DFT results

1. rhombohedral indium gallium zinc oxide (ZnInGaO4) (R3m), titanium substitutional on indium (Ti_In), atoms exchanged with reservoirs of the pure elements: rev-vdW-DF2 with HSE06 band edges (remark: not checked against measurements) ΔH_f (E_F = E_VBM + E_g/2) -4.72 eV, ground-state defect charge for E_F − E_V = E_g/2 1 e
2. As2Se3 (C2/m), Br on Se's site, on the 4i site with 3 As neighbours at a mean 2.62 Å, with the pure elements as reservoirs: HSE06 (remark: not checked against measurements) ΔH_f (E_F = E_VBM + E_g/2) -0.34 eV, ground-state defect charge for E_F − E_V = E_g/2 1 e, formation energy in the +1 charge state with the Fermi level at the valence band maximum -0.85 eV, formation energy in the -1 charge state with the Fermi level at the valence band maximum 0.84 eV
3. zinc-blende aluminum arsenide, hydrogen substitutional on arsenic (H_As), atoms exchanged with reservoirs of the pure elements: HSE06 (remark: not checked against measurements) ΔH_f (E_F = E_VBM + E_g/2) 3.87 eV, ground-state defect charge for E_F − E_V = E_g/2 0.00 e, formation energy in the +2 charge state with the Fermi level at the valence band maximum 2.07 eV, formation energy in the 0 charge state with the Fermi level at the valence band maximum 3.87 eV, formation energy in the -1 charge state with the Fermi level at the valence band maximum 5.58 eV, formation energy in the -2 charge state with the Fermi level at the valence band maximum 7.45 eV
4. rutile SnO2 (P42/mnm), Ir on Sn's site, with the pure elements as reservoirs: HSE06 (remark: a hybrid suits this metal reservoir poorly; not checked against measurements) ΔH_f (E_F = E_VBM + E_g/2) 2.78 eV, ground-state defect charge for E_F − E_V = E_g/2 1 e, formation energy in the +2 charge state with the Fermi level at the valence band maximum 1.05 eV, formation energy in the +1 charge state with the Fermi level at the valence band maximum 1.35 eV, formation energy in the 0 charge state with the Fermi level at the valence band maximum 3.11 eV
5. ordered Ge0.25Si0.75 (P-4m2), erbium-for-germanium substitution, ordered alloy, chemical potentials referenced to the elemental phases: rev-vdW-DF2 with HSE06 band edges (remark: not converged with the cell's size; the guest's 4f shell is frozen; not checked against measurements) ΔH_f (E_F = E_VBM + E_g/2) 2.13 eV, ground-state defect charge for E_F − E_V = E_g/2 -1 e
6. cubic scandium oxide (Ia-3), aluminum interstitial defect (Al_i), atoms exchanged with reservoirs of the pure elements: r2SCAN with HSE06 band edges (remark: a lower state may be missing; an unsure finite-size correction; not checked against measurements) ΔH_f (E_F = E_VBM + E_g/2) -0.02 eV, ground-state defect charge for E_F − E_V = E_g/2 3 e
7. tausonite (strontium titanate), boron substitutional on strontium (B_Sr), atoms exchanged with reservoirs of the pure elements: rev-vdW-DF2 with HSE06 band edges (remark: not checked against measurements) ΔH_f (E_F = E_VBM + E_g/2) 2.57 eV, ground-state defect charge for E_F − E_V = E_g/2 1 e
8. α-Al2O3 (R-3c), Cu on Al's site, with the pure elements as reservoirs: HSE06 (remark: not checked against measurements) ΔH_f (E_F = E_VBM + E_g/2) 5.87 eV, ground-state defect charge for E_F − E_V = E_g/2 -1 e, formation energy in the +1 charge state with the Fermi level at the valence band maximum 7.01 eV, formation energy in the 0 charge state with the Fermi level at the valence band maximum 7.34 eV, formation energy in the -1 charge state with the Fermi level at the valence band maximum 9.93 eV, formation energy in the -2 charge state with the Fermi level at the valence band maximum 15.04 eV
9. corundum-type gallium oxide, magnesium substitutional on gallium (Mg_Ga), atoms exchanged with reservoirs of the pure elements: rev-vdW-DF2 with HSE06 band edges (remark: not checked against measurements) ΔH_f (E_F = E_VBM + E_g/2) -0.81 eV, ground-state defect charge for E_F − E_V = E_g/2 -1 e
10. HfSiO4 (I41/amd), Y on Si's site, with the pure elements as reservoirs: r2SCAN with HSE06 band edges (remark: not converged with the cell's size; not checked against measurements) ΔH_f (E_F = E_VBM + E_g/2) 2.90 eV, ground-state defect charge for E_F − E_V = E_g/2 -1 e
11. 2H-MoS2 (P63/mmc), Gd on Mo's site, with the pure elements as reservoirs: r2SCAN+rVV10 with HSE06 band edges (remark: not converged with the cell's size; the guest's 4f shell is frozen; not checked against measurements) ΔH_f (E_F = E_VBM + E_g/2) 0.54 eV, ground-state defect charge for E_F − E_V = E_g/2 -1 e
12. B4C (Cm), O on C's site, on the 2a site with 4 B neighbours at a mean 1.56 Å, with the pure elements as reservoirs: HSE06 (remark: not checked against measurements) ΔH_f (E_F = E_VBM + E_g/2) -1.52 eV, ground-state defect charge for E_F − E_V = E_g/2 0.00 e, formation energy in the +2 charge state with the Fermi level at the valence band maximum -2.33 eV, formation energy in the 0 charge state with the Fermi level at the valence band maximum -1.52 eV
13. wurtzite cadmium sulfide (P6_3mc), arsenic substitutional on sulfur (As_S), atoms exchanged with reservoirs of the pure elements: HSE06 (remark: not checked against measurements) ΔH_f (E_F = E_VBM + E_g/2) 2.59 eV, ground-state defect charge for E_F − E_V = E_g/2 -1 e, formation energy in the +3 charge state with the Fermi level at the valence band maximum 1.19 eV, formation energy in the +1 charge state with the Fermi level at the valence band maximum 2.15 eV, formation energy in the 0 charge state with the Fermi level at the valence band maximum 2.70 eV, formation energy in the -1 charge state with the Fermi level at the valence band maximum 3.71 eV
14. monoclinic HfO2 (P21/c), Li on Hf's site, with the pure elements as reservoirs: HSE06 (remark: a hybrid suits this metal reservoir poorly; not checked against measurements) ΔH_f (E_F = E_VBM + E_g/2) 7.13 eV, ground-state defect charge for E_F − E_V = E_g/2 -3 e, formation energy in the +1 charge state with the Fermi level at the valence band maximum 9.30 eV, formation energy in the 0 charge state with the Fermi level at the valence band maximum 10.79 eV, formation energy in the -1 charge state with the Fermi level at the valence band maximum 12.32 eV, formation energy in the -3 charge state with the Fermi level at the valence band maximum 15.65 eV
15. alpha-germanium selenide, aluminum substitutional on germanium (Al_Ge), atoms exchanged with reservoirs of the pure elements: HSE06 (remark: not checked against measurements) ΔH_f (E_F = E_VBM + E_g/2) -0.24 eV, ground-state defect charge for E_F − E_V = E_g/2 0.00 e, formation energy in the +1 charge state with the Fermi level at the valence band maximum -0.83 eV, formation energy in the 0 charge state with the Fermi level at the valence band maximum -0.24 eV, formation energy in the -1 charge state with the Fermi level at the valence band maximum 0.47 eV
16. alpha-tellurium dioxide, zinc interstitial defect (Zn_i), atoms exchanged with reservoirs of the pure elements: HSE06 (remark: a lower state may be missing; not checked against measurements) ΔH_f (E_F = E_VBM + E_g/2) 0.19 eV, ground-state defect charge for E_F − E_V = E_g/2 2 e, formation energy in the +2 charge state with the Fermi level at the valence band maximum -4.01 eV, formation energy in the 0 charge state with the Fermi level at the valence band maximum 1.12 eV
17. diamond (carbon), substitutional germanium (Ge_C), atoms exchanged with reservoirs of the pure elements: r2SCAN with HSE06 band edges (remark: not converged with the cell's size; not checked against measurements) ΔH_f (E_F = E_VBM + E_g/2) 6.83 eV, ground-state defect charge for E_F − E_V = E_g/2 0.00 e
18. Pb2ZrTiO6 (R3m), As on Pb's site, on the 3a site with 9 O neighbours at a mean 2.77 Å, with the pure elements as reservoirs: r2SCAN with HSE06 band edges (remark: not checked against measurements) ΔH_f (E_F = E_VBM + E_g/2) 0.57 eV, ground-state defect charge for E_F − E_V = E_g/2 1 e
19. α-bismuth telluride, carbon substitutional on tellurium (C_Te), 6c lattice site, coordination shell of 3 bismuth and 2 tellurium atoms, mean distance 3.36 Å, atoms exchanged with pure elemental reservoirs: rev-vdW-DF2 with HSE06 band edges (remark: not checked against measurements) ΔH_f (E_F = E_VBM + E_g/2) 4.91 eV, ground-state defect charge for E_F − E_V = E_g/2 -2 e
20. sinoite (disilicon dinitride oxide), ruthenium substitutional on silicon (Ru_Si), atoms exchanged with reservoirs of the pure elements: rev-vdW-DF2 with HSE06 band edges (remark: not converged with the cell's size; not checked against measurements) ΔH_f (E_F = E_VBM + E_g/2) 6.90 eV, ground-state defect charge for E_F − E_V = E_g/2 0.00 e
21. CdI2-type hafnium disulfide, tungsten substitutional on hafnium (W_Hf), atoms exchanged with reservoirs of the pure elements: r2SCAN+rVV10 with HSE06 band edges (remark: not checked against measurements) ΔH_f (E_F = E_VBM + E_g/2) 4.52 eV, ground-state defect charge for E_F − E_V = E_g/2 0.00 e
22. beta-silicon nitride (P6_3/m), arsenic interstitial defect (As_i), atoms exchanged with reservoirs of the pure elements: HSE06 (remark: a lower state may be missing; not checked against measurements) ΔH_f (E_F = E_VBM + E_g/2) 6.32 eV, ground-state defect charge for E_F − E_V = E_g/2 0.00 e, formation energy in the +3 charge state with the Fermi level at the valence band maximum 1.76 eV, formation energy in the +2 charge state with the Fermi level at the valence band maximum 1.79 eV, formation energy in the +1 charge state with the Fermi level at the valence band maximum 3.47 eV, formation energy in the 0 charge state with the Fermi level at the valence band maximum 6.32 eV
23. anatase (titanium dioxide), arsenic substitutional on titanium (As_Ti), atoms exchanged with reservoirs of the pure elements: HSE06 (remark: a hybrid suits this metal reservoir poorly; not checked against measurements) ΔH_f (E_F = E_VBM + E_g/2) 5.51 eV, ground-state defect charge for E_F − E_V = E_g/2 1 e, formation energy in the +1 charge state with the Fermi level at the valence band maximum 3.67 eV
24. rock-salt magnesium oxide, bromine substitutional on oxygen (Br_O), atoms exchanged with reservoirs of the pure elements: rev-vdW-DF2 with HSE06 band edges (remark: not converged with the cell's size; not checked against measurements) ΔH_f (E_F = E_VBM + E_g/2) 7.19 eV, ground-state defect charge for E_F − E_V = E_g/2 1 e
25. cubic In3AlAs4 (P-43m), silicon substitutional on arsenic (Si_As), chemically ordered alloy, elemental reservoirs (Δμ_i = 0 for all species): HSE06 (remark: not checked against measurements) ΔH_f (E_F = E_VBM + E_g/2) 1.81 eV, ground-state defect charge for E_F − E_V = E_g/2 -1 e, formation energy in the -1 charge state with the Fermi level at the valence band maximum 2.33 eV
26. wurtzite beryllium oxide, boron substitutional on oxygen (B_O), atoms exchanged with reservoirs of the pure elements: rev-vdW-DF2 with HSE06 band edges (remark: not checked against measurements) ΔH_f (E_F = E_VBM + E_g/2) 12.32 eV, ground-state defect charge for E_F − E_V = E_g/2 0.00 e
27. monoclinic GaAl7N8 (Cm), chromium substitutional on gallium (Cr_Ga), chemically ordered alloy, elemental reservoirs (Δμ_i = 0 for all species): rev-vdW-DF2 with HSE06 band edges (remark: not checked against measurements) ΔH_f (E_F = E_VBM + E_g/2) 1.26 eV, ground-state defect charge for E_F − E_V = E_g/2 1 e
28. wurtzite ZnO (P63mc), interstitial Al, with the pure elements as reservoirs: HSE06 (remark: a lower state may be missing; not checked against measurements) ΔH_f (E_F = E_VBM + E_g/2) -2.41 eV, ground-state defect charge for E_F − E_V = E_g/2 3 e, formation energy in the +3 charge state with the Fermi level at the valence band maximum -6.22 eV
29. 3C-silicon carbide, magnesium interstitial defect (Mg_i), atoms exchanged with reservoirs of the pure elements: r2SCAN with HSE06 band edges (remark: a lower state may be missing; not checked against measurements) ΔH_f (E_F = E_VBM + E_g/2) 4.55 eV, ground-state defect charge for E_F − E_V = E_g/2 2 e
30. 2H-molybdenum diselenide, phosphorus substitutional on selenium (P_Se), atoms exchanged with reservoirs of the pure elements: rev-vdW-DF2 with HSE06 band edges (remark: not checked against measurements) ΔH_f (E_F = E_VBM + E_g/2) 0.88 eV, ground-state defect charge for E_F − E_V = E_g/2 -1 e
31. monoclinic ScAl7N8 (Cm), silicon substitutional on scandium (Si_Sc), chemically ordered alloy, elemental reservoirs (Δμ_i = 0 for all species): rev-vdW-DF2 with HSE06 band edges (remark: not checked against measurements) ΔH_f (E_F = E_VBM + E_g/2) -0.01 eV, ground-state defect charge for E_F − E_V = E_g/2 1 e
32. B-niobium pentoxide, silicon interstitial defect (Si_i), atoms exchanged with reservoirs of the pure elements: rev-vdW-DF2 with HSE06 band edges (remark: a lower state may be missing; not checked against measurements) ΔH_f (E_F = E_VBM + E_g/2) -5.76 eV, ground-state defect charge for E_F − E_V = E_g/2 4 e